Computed values

1. AgCs₂FrAt₄ (space group #8): r²SCAN+rVV10 heat of formation -1.2 eV/atom